r2SCAN+rVV10 predicts that an isolated iridium adatom on the (110) surface of tantalum subjected to 3% tensile biaxial strain (remark: the program warned about an electronic state) has a minimum adatom–Ta distance at the TS of the lowest-barrier hop of 2.41 Å, a h_TS of the easiest hop (zero at the clean surface's outermost atom) of 1.78 Å, a net atomic charge from Bader analysis at the saddle of the easiest hop of -1.18 e and a magnitude of the adatom's Hirshfeld spin moment at the transition state of the lowest-barrier hop of 0.00 Bohr magnetons.
rev-vdW-DF2 predicts that one Sb atom adsorbed on the Ta-terminated side of a clean θ-TaN(0001) slab has a shortest distance to an Ta atom at the most stable adsorption site of 2.83 Å, a vertical adatom height in the most favourable adsorption site, referenced to the clean surface's outermost atom of 2.24 Å, a Bader charge in the ground-state adsorption site of -0.53 e and an adatom local spin magnetic moment, magnitude, by Hirshfeld analysis at the energetically most favorable site of 0.00 Bohr magnetons.